First-principles data

When a surface Ir atom (bonded to 9 Ir, and to N of the adsorbate; 1.2 Å below the adsorbate-free surface's top heavy atom) beside intact adsorbed NH on 0.25 ML O(fcc)/Ir(111)-(2×2) (adsorbed at an areal density of 0.98/nm²) is calculated with r2SCAN on r2SCAN+rVV10 geometries, the Bader charge of Ir (ground state) is 0.16 e and the Bader charge of Ir (with the core hole, counting its charge) is 0.00 e.